Simulation summary

At the r²SCAN+SOC level, ordered ZrCu2Si0.5Ge1.5 (space group No. 38) shows a ΔEf of -0.37 eV/atom.
At the r²SCAN level, Au2Sb (gold antimonide) (space group No. 194) shows a ΔEf of 0.03 eV/atom.
At the rVV10 level, CrAlS3 (chromium aluminum sulfide) (space group No. 36) shows a ΔEf of -1.03 eV/atom.
According to GGA-PBEsol, Zr4RuAlC2 (zirconium ruthenium aluminum carbide) (space group No. 187) has a ΔEf of -0.60 eV/atom.
According to r²SCAN+SOC, LaTi3 (space group P-6m2) has a ΔEf of 0.27 eV/atom.
At the WC level, intermetallic Ni2CoGa (space group No. 216) (remark: doubtful: it includes the strain energy of another functional's geometry) shows a ΔEf of -0.16 eV/atom.
At the MS-PBEl level, In3AlGa2P5Bi (space group No. 8) (remark: doubtful: it includes the strain energy of another functional's geometry) shows a ΔEf of -0.23 eV/atom.
At the GGA-PBEsol level, RuPd5GeSi2 (space group No. 38) shows a ΔEf of -0.56 eV/atom.